Compound & Case & Theory & Remark & Mean Tb Born charge Z* parallel to a [e] & ⟨Z*_bb⟩ of Tb [e] & Average dynamical effective charge of terbium in the c direction [e] & Mean Sc Born charge Z* parallel to a [e] & ⟨Z*_bb⟩ of Sc [e] & Average dynamical effective charge of scandium in the c direction [e] \\
\hline
TbScO₃ with the perovskite structure & stress-free, space group Pnma, pseudocubic axes a ≤ b ≤ c & PBEsol on r2SCAN+rVV10 geometries & not checked against measurements & 4.02 & 4.02 & 3.48 & 4.09 & 4.09 & 3.92 \\